Simulation summary

Task: estimate the ωB97M-V/SMD//B3LYP-D4 with 12 explicit outer waters result for the aqueous equilibrium [TaO(OH)4(H2O)]⁻ + C6H6O2 ⇌ [TaO(C6H4O2)(OH)2(H2O)]⁻ + 2 H2O (ligand, in any protonation state: catecholate) (remark: not checked against measurements, and ωB97M-V/SMD's mean absolute error on binding constants is 1.8 log units).
Answer: decadic logarithm of K_eq at 25 °C 7.8 and Δ_rG⦵(25 °C) -44.5 kJ/mol

Q: What does PBE0-D3(BJ)/SMD//B3LYP-D4 with no outer waters and a literature proton hydration energy give for the H⁺-consuming complexation of aqueous [Ti(OH)4(H2O)2] by C2F3O2⁻ yielding [TiO(C2F3O2)(OH)(H2O)3] and H2O (ligand, in any protonation state: trifluoroacetate) (remark: not checked against measurements, and ωB97M-V/SMD's mean absolute error on binding constants is 8.1 log units)?
A: The decadic logarithm of K_eq at 25 °C is 5.7.

Task: estimate the PBE0-D3(BJ)/SMD//B3LYP-D4 with no outer waters result for the reaction of [MoOF5(OH)]²⁻ with HF in water to give [MoOF6]²⁻ and H2O (remark: not checked against measurements, and ωB97M-V/SMD's mean absolute error on binding constants is 8.1 log units).
Answer: decadic logarithm of K_eq at 25 °C 6.2

Task: estimate the ωB97M-V/C-PCM//B3LYP-D4 with no outer waters result for the reaction of [TaO(OH)3(H2O)2] with C4H4O4 in water to give [Ta(C4H2O4)(OH)3(H2O)] and 2 H2O (ligand, in any protonation state: maleate) (remark: not checked against measurements, and ωB97M-V/SMD's mean absolute error on binding constants is 8.1 log units).
Answer: decadic logarithm of K_eq at 25 °C 7.3

Task: estimate the ωB97M-V/SMD//B3LYP-D4 with 12 explicit outer waters plus a DLPNO-CCSD(T) correction found without them result for the reaction of [SiO2(OH)2]²⁻ with C2H4O3 in water to give [SiO(C2H2O3)(OH)2]²⁻ and H2O (ligand, in any protonation state: glycolate) (remark: not checked against measurements, and ωB97M-V/SMD's mean absolute error on binding constants is 1.8 log units).
Answer: decadic logarithm of K_eq at 25 °C 7.2

Q: What does LC-ωPBE-D3(BJ)/SMD//B3LYP-D4 with no outer waters give for the displacement of 2 H2O from [TiO(H2O)5]²⁺(aq) by C6H8O7(aq) to form [Ti(C6H7O7)(OH)(H2O)3]²⁺(aq) (ligand, in any protonation state: citrate) (remark: not checked against measurements, and ωB97M-V/SMD's mean absolute error on binding constants is 8.1 log units)?
A: The decadic logarithm of K_eq at 25 °C is 0.3.

Task: estimate the ωB97M-V/SMD//B3LYP-D4 with 12 explicit outer waters plus a DLPNO-CCSD(T) correction found without them result for the reaction of [MoO4]²⁻ with C4H6O5 in water to give [MoO2(C4H3O5)(OH)]²⁻ and H2O (ligand, in any protonation state: L-malate) (remark: not checked against measurements, and ωB97M-V/SMD's mean absolute error on binding constants is 1.8 log units).
Answer: decadic logarithm of K_eq at 25 °C 7.4

Q: What does PBE0-D3(BJ)/SMD//B3LYP-D4 with no outer waters and a literature proton hydration energy give for Cl⁻ substitution at [SnCl3(OH)3]²⁻ in water (consuming H⁺ and giving [SnCl4(OH)2]²⁻ + H2O) (remark: not checked against measurements, and ωB97M-V/SMD's mean absolute error on binding constants is 8.1 log units)?
A: The decadic logarithm of K_eq at 25 °C is 12.7.

Task: estimate the ωB97M-V/SMD//B3LYP-D4 with 12 explicit outer waters plus a DLPNO-CCSD(T) correction found without them result for the substitution step from [VO2(OH)2]⁻ to [VO2(C2H3O2)(OH)]⁻ in water (C2H4O2 consumed, H2O released) (ligand, in any protonation state: acetate) (remark: not checked against measurements, and ωB97M-V/SMD's mean absolute error on binding constants is 1.8 log units; a large T1 diagnostic).
Answer: decadic logarithm of K_eq at 25 °C 0.7

Task: estimate the ωB97M-V/SMD//B3LYP-D4 with 12 explicit outer waters plus a DLPNO-CCSD(T) correction found without them result for the aqueous equilibrium [WO3(OH)]⁻ + C2H5NO2 ⇌ [WO2(C2H4NO2)(OH)2]⁻ (ligand, in any protonation state: glycinate) (remark: not checked against measurements, and ωB97M-V/SMD's mean absolute error on binding constants is 1.8 log units).
Answer: decadic logarithm of K_eq at 25 °C 3.1

Task: estimate the PBE0-D3(BJ)/SMD//B3LYP-D4 with no outer waters result for the aqueous complexation reaction [Ge(OH)6]²⁻ + H4SiO4 = [Ge(H2SiO4)(OH)4]²⁻ + 2 H2O (ligand, in any protonation state: silicate) (remark: not checked against measurements, and ωB97M-V/SMD's mean absolute error on binding constants is 8.1 log units).
Answer: decadic logarithm of K_eq at 25 °C 7.5

Q: What does PBE0-D3(BJ)/SMD//B3LYP-D4 with no outer waters and a literature proton hydration energy give for the complexation of [ZrCl2(OH)2(H2O)2] by Cl⁻ in water that consumes H⁺ and yields [ZrCl3(OH)(H2O)2] plus H2O (remark: not checked against measurements, and ωB97M-V/SMD's mean absolute error on binding constants is 8.1 log units)?
A: The decadic logarithm of K_eq at 25 °C is 6.9.

Q: What does LC-ωPBE-D3(BJ)/SMD//B3LYP-D4 with no outer waters give for the reaction [Zr(OH)4(H2O)2] + H3PO4 ⇌ [Zr(HPO4)(OH)2(H2O)3] + H2O in aqueous solution (ligand, in any protonation state: phosphate) (remark: not checked against measurements, and ωB97M-V/SMD's mean absolute error on binding constants is 8.1 log units)?
A: The decadic logarithm of K_eq at 25 °C is 11.2.

Task: estimate the r2SCAN-D4/SMD//B3LYP-D4 with 12 explicit outer waters result for the aqueous equilibrium [Hf(OH)4(H2O)2] + CH3O3S⁻ + H⁺ ⇌ [Hf(CH3O3S)(OH)3(H2O)2] + H2O (ligand, in any protonation state: methanesulfonate) (remark: not checked against measurements, and ωB97M-V/SMD's mean absolute error on binding constants is 1.8 log units).
Answer: decadic logarithm of K_eq at 25 °C 3.4

Task: estimate the r2SCAN-D4/SMD//B3LYP-D4 with 12 explicit outer waters result for the aqueous equilibrium [Sb(OH)3] + H3PO4 + H2O ⇌ [Sb(H2PO4)(OH)2(H2O)2] (ligand, in any protonation state: phosphate) (remark: not checked against measurements, and ωB97M-V/SMD's mean absolute error on binding constants is 1.8 log units).
Answer: decadic logarithm of K_eq at 25 °C -3.6

Task: estimate the ωB97M-V/SMD//B3LYP-D4 with 12 explicit outer waters plus a DLPNO-CCSD(T) correction found without them result for the aqueous equilibrium [WO4]²⁻ + HF ⇌ [WO3F(OH)]²⁻ (remark: not checked against measurements, and ωB97M-V/SMD's mean absolute error on binding constants is 1.8 log units).
Answer: decadic logarithm of K_eq at 25 °C -0.3

Task: estimate the ωB97M-V/C-PCM//B3LYP-D4 with no outer waters and a literature proton hydration energy result for the H⁺-consuming complexation of aqueous [TaO(OH)3(H2O)2] by NCS⁻ yielding [Ta(NCS)(OH)4(H2O)] and H2O (ligand, in any protonation state: thiocyanate) (remark: not checked against measurements, and ωB97M-V/SMD's mean absolute error on binding constants is 8.1 log units).
Answer: decadic logarithm of K_eq at 25 °C 6.7

Task: estimate the PBE0-D3(BJ)/SMD//B3LYP-D4 with 12 explicit outer waters result for the aqueous equilibrium [GeCl3(OH)2]⁻ + Cl⁻ + H⁺ ⇌ [GeCl4(OH)(H2O)]⁻ (remark: not checked against measurements, and ωB97M-V/SMD's mean absolute error on binding constants is 1.8 log units).
Answer: decadic logarithm of K_eq at 25 °C -5.6

Task: estimate the ωB97M-V/SMD//B3LYP-D4 with no outer waters result for the aqueous equilibrium [MoO2(C2H4NO2)(OH)(H2O)] + C2H5NO2 ⇌ [MoO2(C2H4NO2)(C2H5NO2)(OH)] + H2O (ligand, in any protonation state: glycinate) (remark: not checked against measurements, and ωB97M-V/SMD's mean absolute error on binding constants is 8.1 log units).
Answer: decadic logarithm of K_eq at 25 °C 3.7 and Δ_rG⦵(25 °C) -21.4 kJ/mol

Q: What does r2SCAN-D4/SMD//B3LYP-D4 with 12 explicit outer waters give for the aqueous equilibrium [WO4]²⁻ + C2H4O2 + H2O ⇌ [WO2(C2H3O2)(OH)3]²⁻ (ligand, in any protonation state: acetate) (remark: not checked against measurements, and ωB97M-V/SMD's mean absolute error on binding constants is 1.8 log units)?
A: The decadic logarithm of K_eq at 25 °C is -3.1.

Task: estimate the ωB97M-V/SMD//B3LYP-D4 with no outer waters result for the reaction of [TaO(OH)3(H2O)2] with C2H2O4 in water to give [Ta(C2O4)(OH)3(H2O)] and 2 H2O (ligand, in any protonation state: oxalate) (remark: not checked against measurements, and ωB97M-V/SMD's mean absolute error on binding constants is 8.1 log units).
Answer: decadic logarithm of K_eq at 25 °C 13.5 and Δ_rG⦵(25 °C) -76.8 kJ/mol

Q: What does DLPNO-CCSD(T)/CBS//B3LYP-D4 plus ωB97M-V/SMD solvation with no outer waters and a literature proton hydration energy give for the H⁺-consuming complexation of aqueous [Zr(OH)4(H2O)2] by H2PO2⁻ yielding [Zr(H2PO2)(OH)3(H2O)2] and H2O (ligand, in any protonation state: hypophosphite) (remark: not checked against measurements, and ωB97M-V/SMD's mean absolute error on binding constants is 8.1 log units)?
A: The decadic logarithm of K_eq at 25 °C is 14.2.

Task: estimate the ωB97M-V/SMD//B3LYP-D4 with no outer waters result for the aqueous equilibrium [MoOF3(HF)(H2O)] + HF ⇌ [MoF5(H2O)] + H2O (remark: not checked against measurements, and ωB97M-V/SMD's mean absolute error on binding constants is 8.1 log units).
Answer: decadic logarithm of K_eq at 25 °C -6.2 and Δ_rG⦵(25 °C) 35.6 kJ/mol

Q: What does ωB97M-V/SMD//B3LYP-D4 with no outer waters and a literature proton hydration energy give for the aqueous equilibrium [SbCl(OH)2] + Cl⁻ + H⁺ ⇌ [SbCl2(OH)(H2O)] (remark: not checked against measurements, and ωB97M-V/SMD's mean absolute error on binding constants is 8.1 log units)?
A: The decadic logarithm of K_eq at 25 °C is 4.8 and the Δ_rG⦵(25 °C) is -27.4 kJ/mol.